Calculated properties

SnGe2Se3 (space group Cm, monoclinic)
functional: DFT-PBEsol
ρ: 5.923 g/cc
average nearest-neighbor distance: 2.684 angstrom
unit cell dimension a: 13.35 angstrom
unit-cell edge length b: 4.016 angstrom
lattice parameter c: 5.762 angstrom
β (conventional cell): 114.6 degrees

LiRuIn2 (space group Fm-3m, cubic), +4.5% biaxial strain in the (110) plane, other dimensions held
functional: DFT (r2SCAN)
N(E) within ~0.2 eV of E_F: 0.514 states/eV per atom
average band velocity magnitude at E_F: 6.293 10⁵ m/s